DFT results

Th2Ge (space group I4/mcm) by r²SCAN => volume 28.0 Å³/atom
K2LiPa3S8 (space group Cm) by r2SCAN+rVV10 => volume 29.4 Å³/atom
Pd14PtBi (space group Amm2) by r²SCAN => volume 15.5 Å³/atom
Fe6GaAl (space group Cmmm) by r²SCAN => volume 12.1 Å³/atom
KGdNiO3 (space group Cmcm) by r2SCAN+U => volume 16.6 Å³/atom
Rb3KAu2As2 (space group Pm) by r2SCAN+rVV10 => volume 31.0 Å³/atom
CaRhSi2 (space group Pnma) by r²SCAN => volume 17.9 Å³/atom
RbPd2Te3 (space group R-3m) by r2SCAN+rVV10 => volume 30.5 Å³/atom